First-principles data

Q: What does r2SCAN+rVV10 give for InSn3Sb [C2/m]?
A: The volume is 35 Å³ per atom.

Task: estimate the r2SCAN result for Pd10In7 [Cm].
Answer: volume 17 Å³ per atom

Q: What does r2SCAN give for Sc4Si3 [Pmc2_1]?
A: The volume is 19 Å³ per atom.

Task: estimate the r2SCAN result for CaAl5P3 [P2_1/m].
Answer: volume 20 Å³ per atom

Task: estimate the r2SCAN+U result for Cs12Ba6MnMo11O48 [P1].
Answer: volume 20 Å³ per atom

Q: What does r2SCAN give for GaSiO2 [C2]?
A: The volume is 15 Å³ per atom.

Q: What does r2SCAN+rVV10 give for In20As11N9 [P2_1] (treated as non-magnetic)?
A: The volume is 22 Å³ per atom.

Task: estimate the r2SCAN+rVV10 result for ordered IrAs0.5P1.5 [P2_1].
Answer: volume 16 Å³ per atom